Q: What does SevenNet-0 (machine-learned potential) give for Rb₂NbBr₂I₄ [C2/m] ([100] axis strained by +1.5%, remaining dimensions unchanged)?
A: The strain energy per atom is 0.299 meV atom⁻¹ and the applied uniaxial stress (σ > 0 for tension) is 0.147 GPa.

Task: estimate the rVV10 result for C₁₂H₁₆Cl₂CuN₄O₂ [P1̄].
Answer: computed bandgap energy 0.64 eV

Task: estimate the PBEsol+DMFT result for Ba2SrMnO6 [Fm-3m].
Answer: max. long-lived d moment (PM state) 1.313 μ_B, maximum instantaneous local moment of a d shell 2.163 μ_B and quasiparticle mass enhancement 1.828

Task: estimate the GAM result for Pb₃Nb₂TiO₉ [P3̄m1].
Answer: volume per atom 13.5 Å3/atom

Task: estimate the r2SCAN+D3(BJ) result for SbInSeTe2 [R3m].
Answer: volume per atom 30.1 Å3/atom

Task: estimate the GGA-PBEsol result for RuIrO₄ [Cmmm] (uniaxial strain ε = +3% along [010]).
Answer: near-Fermi-level density of states (DOS, window half-width ≈ 0.2 eV) 0.501 states/eV per atom, strain energy per atom 11.75 meV atom⁻¹ and applied uniaxial stress (σ > 0 for tension) 12.09 GPa

Task: estimate the rev-vdW-DF2 result for As₂Te₅ [C2/m] (+2% (100) biaxial strain, out-of-plane dimension fixed).
Answer: computed bandgap energy 0.00 eV

Q: What does GGA-PBEsol give for GdAu₆Si₂ [P4/mmm]?
A: The theoretical density is 14.59 g cm⁻³, the average nearest-neighbor distance is 2.613 Å, the lattice parameter along the a axis is 4.238 Å, the c-axis lattice parameter is 8.842 Å and the average nearest-neighbor distance at the 16-coordinate Gd site is 3.213 Å.